r2SCAN gives neutral interstitial Y (Y<sub>i</sub>) in La<sub>2</sub>YGaN [P4/mmm] (30 atoms per supercell) (remark: doubtful: the cell's symmetry or starting geometry may have kept it from a lower structure) a largest shift of a host atom of 0.389 Å.
r2SCAN predicts that a neutral interstitial H atom (H<sub>i</sub>) in BaAu<sub>4</sub>In<sub>6</sub> [P-6m2] (33 atoms per supercell) has a largest shift of a host atom of 0.358 Å.
r2SCAN gives neutral interstitial H (H<sub>i</sub>) in Fr<sub>2</sub>MgH<sub>4</sub> [I4/mmm] (35 atoms per supercell) a largest shift of a host atom of 0.103 Å.
PBEsol predicts that a neutral interstitial H atom (H<sub>i</sub>) in Fe<sub>2</sub>Ni<sub>9</sub>Cu [P4/mmm] (48 atoms per supercell) has a largest shift of a host atom of 0.046 Å.
r2SCAN predicts that a neutral interstitial Cu atom (Cu<sub>i</sub>) in GaAl<sub>2</sub>N<sub>2</sub>As [P1] (24 atoms per supercell) has a largest shift of a host atom of 0.910 Å.
r2SCAN predicts that a neutral Ni-on-Ti antisite defect (NiTi) in TiCo<sub>2</sub>NiSi<sub>2</sub> [Pmn2<sub>1</sub>] (24 atoms per supercell) has a largest shift of a host atom of 0.166 Å.
r2SCAN predicts that a neutral P interstitial in CsCaP [P4/nmm] (48-atom cell) has a largest shift of a host atom of 0.757 Å.
PBEsol gives neutral interstitial Al (Al<sub>i</sub>) in Ga<sub>3</sub>Al<sub>3</sub>P<sub>5</sub>Sb [Cm] (36 atoms per supercell) a largest shift of a host atom of 2.411 Å.